Computed values

Zr₃MoHf₂Ta₂C₄N₄ (C2/m, no. 12) by PET-MAD-S 1.6 (machine-learned potential) (remark: doubtful: the cell and its end members may not have kept one structure) → enthalpy of mixing ΔH_mix from the C2/m end members Zr₂HfTaC₂N₂ and Mo₂HfTaC₂N₂ -16.89 meV atom⁻¹